Calculated properties

compound & symmetry & case & method & height of N above the film's highest atom [Å] & shortest distance from adsorbed N to Co [Å] \\
\hline
Co (cobalt) & P63/mmc, No. 194 & free-standing (0001) slab, 0.79 nm thick,, slab of 4 atomic layers, ordered N adlayer (9.6 atoms/nm²) on the top surface & PBEsol & 0.98 & 1.73 \\